First-principles data

Q: What does r²SCAN give for migration of the palladium interstitial in α-quartz GeO2 [P3121] (path: the lowest for long-range travel along one line, charge 0) (remark: not checked against measurements)?
A: The E_m is 0.44 eV.